Simulation summary

[r2SCAN] Na4MgS6C6N6 (space group P-31c, no. 163): vibrational free energy (50 K) = 81 meV/atom, vibrational free energy (100 K) = 77 meV/atom, vibrational free energy (200 K) = 62 meV/atom, vibrational free energy (298 K) = 38 meV/atom, vibrational free energy (600 K) = -69 meV/atom, vibrational free energy (1000 K) = -265 meV/atom